Simulation summary

* Ni₃AlO₆ (R3, no. 146), (10-17) surface: r2SCAN E_surf 1.52 J m-2